First-principles data

We ran DFT (LDA) on TaPt2Se2S3Te (Cm) (remark: doubtful: it includes the strain energy of another functional's geometry) and found that its formation energy referenced to the Cm phases of TaPt2Se5Te and TaPt2S5Te is -26.92 meV atom⁻¹.